DFT results

gas-phase ion-pair formation e⁻ + PhEt → CH2Ph⁺ + CH3⁻ + e⁻, parent molecule: ethylbenzene; ωB97M-V//ωB97X-D3(BJ) (remark: not checked against measurements); Eth (thermochemical, 0 K): 10.44 eV
the gas-phase dissociative ionization e⁻ + C2H3Cl → CH2CCl⁺ + H + 2 e⁻, parent molecule: chloroethylene; PBE0-D3(BJ)//ωB97X-D3(BJ); Eth (thermochemical, 0 K): 12.63 eV
gas-phase ion-pair formation e⁻ + Ti(OMe)4(OH2) → Ti(OMe)4⁻ + H2O⁺ + e⁻; PBE0-D3(BJ)//ωB97X-D3(BJ) (remark: not checked against measurements); Eth (thermochemical, 0 K): 12.37 eV
gas-phase ion-pair formation e⁻ + LuMe → Lu⁺ + CH3⁻ + e⁻; B2GP-PLYP-D3(BJ)//ωB97X-D3(BJ) (remark: not checked against measurements); Eth (thermochemical, 0 K): 8.41 eV
the gas-phase ion-pair formation e⁻ + CoOF → CoF⁺ + O⁻ + e⁻; B2GP-PLYP-D3(BJ)//ωB97X-D3(BJ) (remark: not checked against measurements); Eth (thermochemical, 0 K): 11.87 eV
gas-phase ion-pair formation e⁻ + InMeF2 → InMeF⁺ + F⁻ + e⁻; CCSD(T)//ωB97X-D3(BJ) (remark: not checked against measurements); Eth (thermochemical, 0 K): 8.68 eV
gas-phase dissociative ionization e⁻ + SiH3(hmds) → SiH3 + hmds⁺ (rearranged) + 2 e⁻, hmds: bis(trimethylsilyl)amido; r2SCAN-D4//ωB97X-D3(BJ) (remark: not checked against measurements); Eth (thermochemical, 0 K): 9.99 eV
dissociative electron capture by gaseous WOF4(AsH3) to give WOF3(AsH3)⁻ and atomic fluorine; ωB97M-V//ωB97X-D3(BJ) (remark: not checked against measurements; a ground state's spin is unsure); Eth (thermochemical, 0 K): 3.76 eV
the gas-phase dissociative ionization e⁻ + MgMe → Mg + CH3⁺ + 2 e⁻; ωB97M-V//ωB97X-D3(BJ) (remark: not checked against measurements); Eth (thermochemical, 0 K): 10.66 eV
gas-phase dissociative ionization e⁻ + MoCp(CO) → MoCp⁺ + CO + 2 e⁻; B2GP-PLYP-D3(BJ)//ωB97X-D3(BJ) (remark: not checked against measurements; a ground state's spin is unsure; spin-contaminated); Eth (thermochemical, 0 K): 8.15 eV
dissociative electron capture by gaseous HOF to give OH⁻ and atomic fluorine; r2SCAN-D4//ωB97X-D3(BJ) (remark: not checked against measurements); Eth (thermochemical, 0 K): 0.38 eV
the gas-phase dissociative electron attachment e⁻ + SnF2(NH2) → SnF2⁻ + NH2; B2GP-PLYP-D3(BJ)//ωB97X-D3(BJ) (remark: not checked against measurements); Eth (thermochemical, 0 K): -0.08 eV
the gas-phase dissociative electron attachment e⁻ + Ir(allyl)2 → Ir(allyl) + allyl⁻; PBE0-D3(BJ)//ωB97X-D3(BJ) (remark: not checked against measurements); Eth (thermochemical, 0 K): 3.23 eV
gas-phase ion-pair formation e⁻ + BiPh2 → BiPh⁺ + Ph⁻ + e⁻; B2GP-PLYP-D3(BJ)//ωB97X-D3(BJ) (remark: not checked against measurements); Eth (thermochemical, 0 K): 8.41 eV
gas-phase dissociative ionization e⁻ + Ga(NHMe) → Ga + NHMe⁺ (rearranged) + 2 e⁻; PBE0-D3(BJ)//ωB97X-D3(BJ) (remark: not checked against measurements); Eth (thermochemical, 0 K): 9.33 eV
the gas-phase dissociative ionization e⁻ + ZnMe(GeH3) → ZnMe + GeH3⁺ + 2 e⁻; CCSD(T)//ωB97X-D3(BJ) (remark: not checked against measurements); Eth (thermochemical, 0 K): 10.95 eV
the gas-phase dissociative electron attachment e⁻ + IrHCl2 → IrHCl + Cl⁻; ωB97M-V//ωB97X-D3(BJ) (remark: not checked against measurements); Eth (thermochemical, 0 K): 0.12 eV
appearance of I⁺ from gaseous GeF3I under electron impact (co-products: GeF3 + 2 e⁻); B2GP-PLYP-D3(BJ)//ωB97X-D3(BJ) (remark: not checked against measurements); Eth (thermochemical, 0 K): 13.04 eV
dissociative electron attachment to gas-phase Mo(CO)5(PF3) producing Mo(CO)4(PF3)⁻ and CO; r2SCAN-D4//ωB97X-D3(BJ) (remark: not checked against measurements); Eth (thermochemical, 0 K): -0.49 eV
dissociative ionization of gaseous CoI(CO)3 by electron impact to give CoI(CO)2 + CO⁺ + 2 e⁻; B2GP-PLYP-D3(BJ)//ωB97X-D3(BJ) (remark: not checked against measurements; a ground state's spin is unsure); Eth (thermochemical, 0 K): 15.13 eV
dissociative ionization of gaseous Co(CO)(NO)(OH2) by electron impact to give Co(CO)(NO) + H2O⁺ + 2 e⁻; B2GP-PLYP-D3(BJ)//ωB97X-D3(BJ) (remark: not checked against measurements); Eth (thermochemical, 0 K): 12.94 eV
the gas-phase dissociative ionization e⁻ + Ru(PMe3) → Ru⁺ + PMe3 + 2 e⁻; CCSD(T)//ωB97X-D3(BJ) (remark: not checked against measurements; a large triples correction; an atom's spin-orbit lowering may be too small); Eth (thermochemical, 0 K): 8.83 eV
gas-phase dissociative ionization e⁻ + Ru(acac)2(CO)2 → Ru(acac)2(CO) + CO⁺ + 2 e⁻, acac: acetylacetonato; r2SCAN-D4//ωB97X-D3(BJ) (remark: not checked against measurements); Eth (thermochemical, 0 K): 15.85 eV
the gas-phase ion-pair formation e⁻ + CF3OCH3 → CF3O⁻ + CH3⁺ + e⁻, parent molecule: methyl trifluoromethyl ether; ωB97M-V//ωB97X-D3(BJ) (remark: not checked against measurements); Eth (thermochemical, 0 K): 9.40 eV